Simulation summary

Formula; Space group; Functional; Calculated lowest direct bandgap [eV]; Crystallographic density D_x [g/cc]; Formation energy ΔE_cp relative to the most competing phases [meV atom⁻¹]
Ag₂O₁₄Sr₉Zn₄; C2/m; HSE06; 3.65; 5.44; -6